Formula & Space group & Case & Functional & Remark & Result \\
\hline
Y$_6$FeAs$_2$ (yttrium iron arsenide) & P$\bar{6}$2m, no. 189 & - & DFT-r2SCAN & doubtful & minimum optical phonon frequency ω$_{min}$ at the Γ point (imaginary modes negative) -215.9 cm⁻¹ \\
In$_4$GaSb$_5$ (indium gallium antimonide) & I$\bar{4}$, no. 82 & - & SevenNet-l3i5+D3(BJ) (machine-learned potential) & - & minimum optical phonon frequency ω$_{min}$ at the Γ point (imaginary modes negative) 37.88 cm⁻¹ \\
GaAl$_2$P$_3$ (gallium aluminum phosphide) & P3m1, no. 156 & uniaxial strain ε = +0.8% along [0001] & DFT-r2SCAN & - & minimum optical phonon frequency ω$_{min}$ at the Γ point (imaginary modes negative) 88.63 cm⁻¹ \\
PbSn$_2$ZnSe$_4$ (lead tin zinc selenide) & P2/m, no. 10 & - & PET-OMat-S (machine-learned potential) & - & minimum optical phonon frequency ω$_{min}$ at the Γ point (imaginary modes negative) -78.49 cm⁻¹ \\
AlInS$_2$ (aluminum indium sulfide) & R3m, no. 160 & - & PET-OMAD-S (machine-learned potential) & - & minimum optical phonon frequency ω$_{min}$ at the Γ point (imaginary modes negative) 40.82 cm⁻¹ \\
YGaCO & P6$_3$mc, no. 186 & - & DFT-PBEsol & - & minimum optical phonon frequency ω$_{min}$ at the Γ point (imaginary modes negative) 81.19 cm⁻¹; mean electronic dielectric constant ε$_∞$ 7.864; strong optical absorption onset E$_{onset}$ at 10 μm⁻¹ 2.846 eV; reflectance R at λ = 589 nm 27.78 %; real refractive index (589 nm) 3.229; Im(ñ) at 589 nm 0.000 \\
ScSbSe$_3$ & - & two-dimensional crystal, biaxial in-plane strain ε = +0.8% & DFT-r2SCAN & - & minimum optical phonon frequency ω$_{min}$ at the Γ point (imaginary modes negative) 53.04 cm⁻¹ \\
InCu$_2$Sb (indium copper antimonide) & P4/mmm, no. 123 & - & DFT-PBEsol & - & minimum optical phonon frequency ω$_{min}$ at the Γ point (imaginary modes negative) -43.36 cm⁻¹ \\
Cd3Zn4Te7 & Cm & - & DFT-PBEsol & - & minimum optical phonon frequency ω$_{min}$ at the Γ point (imaginary modes negative) 32.65 cm⁻¹ \\
Zn₆SSeTe₄ & #8 & - & PET-MAD-S 1.6 (machine-learned potential) & - & minimum optical phonon frequency ω$_{min}$ at the Γ point (imaginary modes negative) 41.76 cm⁻¹ \\
intermetallic BaAgAl$_2$ & R$\bar{3}$m, no. 166 & - & HISS & - & minimum optical phonon frequency ω$_{min}$ at the Γ point (imaginary modes negative) 63.46 cm⁻¹ \\
MgCd$_5$SeTe$_5$ & P3m1, no. 156 & - & PET-OMat-S (machine-learned potential) & - & minimum optical phonon frequency ω$_{min}$ at the Γ point (imaginary modes negative) 18.87 cm⁻¹ \\
intermetallic Pd$_4$Zn$_3$Al & I4/mmm, no. 139 & - & DFT-HSE06 & - & minimum optical phonon frequency ω$_{min}$ at the Γ point (imaginary modes negative) 88.29 cm⁻¹ \\
C$_{28}$H$_{22}$O$_2$S$_4$ & P2$_1$/c, no. 14 & at 4 gigapascals & r2SCAN+D3(BJ) & - & minimum optical phonon frequency ω$_{min}$ at the Γ point (imaginary modes negative) 11.14 cm⁻¹ \\
Sr3As2 & Immm & - & DFT-r2SCAN & - & minimum optical phonon frequency ω$_{min}$ at the Γ point (imaginary modes negative) 69.81 cm⁻¹ \\
UAsTe & P4/nmm, no. 129 & - & DFT-r2SCAN & doubtful & minimum optical phonon frequency ω$_{min}$ at the Γ point (imaginary modes negative) 52.64 cm⁻¹ \\